Simulation summary

ZrHf3Sn4S12 (Pm) | r²SCAN | V/N: 24.7 Å^3/atom